| Crystal | System | Method | Remark | Formed H-Ge bond length in the final state (FS) [Å] |
|---|---|---|---|---|
| Ge(001)-(2×1) with no spectator adsorbates around the reaction site | reaction CH3* → CH2* + H* (decomposition of an adsorbed fragment; the group's H moves to a surface Ge atom that is three or more bonds from its site) at the two atoms of one dimer (Ge-CH3 and Ge-H), A = 2.56 nm² per surface cell | r2SCAN+rVV10 | other bonds change too | 1.55 |